DFT results

## ordered MgS0.25Te0.75 (space group Cm), (001) plane strained biaxially by -2%
r²SCAN results
lattice parameter a: 14.39 angstrom
b-axis lattice constant: 4.338 angstrom
cell length c: 7.810 angstrom
D_calc: 3.531 g cm⁻³
mean nearest-neighbour (NN) spacing: 2.615 angstrom
minimum first-shell distance around S: 2.451 angstrom

## CsNaLiTaS4 (space group I-4)
r²SCAN results
lattice parameter a: 7.050 angstrom
cell length c: 8.974 angstrom
D_calc: 3.514 g cm⁻³
mean nearest-neighbour (NN) spacing: 2.536 angstrom
minimum first-shell distance around S: 2.280 angstrom
maximum first-shell bond length around sulfur: 2.569 angstrom